Computed values

When FeCo₂Ir₉ [P4/mmm] is calculated with r2SCAN meta-GGA, the plasma frequency ωp is 4.58 eV, the Fermi velocity vF (rms) is 3.60 ×10⁵ m/s, the ρλ is 9.40 ×10⁻¹⁶ Ω m², the smallest intraband plasma frequency is 3.70 eV, the max. plasma freq. is 4.97 eV and the figure of merit ρλ along the optimal transport axis is 8.23 ×10⁻¹⁶ Ω m².

When U₂NpZrN₄ [P2/m] is calculated with r2SCAN meta-GGA, the plasma frequency ωp is 2.11 eV, the Fermi velocity vF (rms) is 2.07 ×10⁵ m/s, the ρλ is 24.7 ×10⁻¹⁶ Ω m², the smallest intraband plasma frequency is 1.68 eV, the max. plasma freq. is 2.50 eV and the figure of merit ρλ along the optimal transport axis is 18.2 ×10⁻¹⁶ Ω m².